DFT results

According to r²SCAN, a neutral vacancy on the titanium sublattice in orthorhombic intermetallic Ti6WRh5 (space group Cmmm) (Ti-rich limit) has a formation enthalpy of 2.05 eV.
According to r²SCAN, a neutral vacancy on the tellurium sublattice in orthorhombic Cu2GeTe3 (copper germanium telluride) (space group Imm2) (Te-rich limit) has a formation enthalpy of 1.42 eV.
At the r2SCAN+rVV10 level, a neutral Te vacancy in Ag2HgSiTe2S2 (space group C2) (Te-rich) shows a formation enthalpy of 1.48 eV.
At the r²SCAN level, a neutral vacancy on the oxygen sublattice in cubic Mg2Ge3O8 (space group P4_332) (O-rich limit) shows a formation enthalpy of 4.77 eV.
According to r²SCAN, a neutral vacancy on the cadmium sublattice in tetragonal Cd2SnSiP4 (space group I-4) (Cd-rich limit) has a formation enthalpy of 3.23 eV.
According to r²SCAN, a neutral vacancy on the titanium sublattice in monoclinic Ti4Ge3Si (space group P2_1/m) (Ti-rich limit) has a formation enthalpy of 2.44 eV.
According to r²SCAN, a neutral vacancy on the nitrogen sublattice in triclinic LaBN2 (space group P-1) (N-rich limit) has a formation enthalpy of 3.53 eV.
At the r²SCAN level, a neutral vacancy on the silicon sublattice in monoclinic CsBiSiS4 (space group P2_1/c) (Si-rich limit) shows a formation enthalpy of 3.72 eV.